Calculated properties

Formula & Symmetry & System & Functional & Remark & Result \\
\hline
CdZn4S3Te2 & R3m & +1.5% biaxial strain in the (11-20) plane & PET-OMAD-S (machine-learned potential) & without LO-TO splitting & top optical phonon 316 cm-1 \\
Ca$_2$Pd$_4$SiGeAs$_2$ & Amm2 & - & OFR2 & - & density of states within about 0.4 eV of the Fermi level 0.462 states/eV per atom; energy of mixing from CaPd2SiAs and CaPd2GeAs in the I4mm structure -0.483 meV/atom \\
YSc$_2$Ga$_2$N$_5$ & I4/mmm & lattice fixed to that of YSc$_2$In$_2$N$_5$ & DFT-HSE06 & doubtful & calculated smallest direct gap 0.595 eV \\
V$_3$PtN & Pm$\bar{3}$m & - & GAM & - & lowest optical phonon at the zone centre (negative if imaginary) 142.3 cm⁻¹ \\
K$_3$HCl$_2$ & P$\bar{3}$m1 & - & DFT-PBEsol & - & volume 27.9 Å³/atom \\
Heusler TiCu$_2$Al & - & (001) in-plane biaxial strain of +1.6% & DFT-PBEsol & - & calculated band gap 0.00 eV \\
LaNbO4 & I41/amd & - & r2SCAN+rVV10 & - & energy of formation -3.37 eV/atom \\
Ba$_2$Cu$_3$AgO$_4$ & C2/m & - & DFT-PBEsol & - & hole mass (harmonic mean over directions) 0.921 m_e; shear modulus (Hill average) 21.27 GPa; Young's modulus (Hill average) 58.15 GPa; highest zone-centre vibration of the computed cell 621.5 cm⁻¹; energy of mixing from BaCu2O2 and BaAg2O2 in the I41/amd structure -3.235 meV/atom; Poisson's ratio (Hill average) 0.367 \\
Hf$_2$VS$_3$Se$_3$ & P3m1 & - & HISS & - & largest spin moment on one atom 1.253 μB \\
potassium hexafluorotantalate(V) & R$\bar{3}$m & - & DFT-r2SCAN & - & calculated smallest direct gap 6.918 eV \\
LiAgGa$_2$S$_4$ & I$\bar{4}$2m & - & PET-OMat-S (machine-learned potential) & - & energy of formation -0.76 eV/atom \\
SrHgSi & P6$_3$/mmc & - & BEEF-vdW & - & energy of formation -0.28 eV/atom \\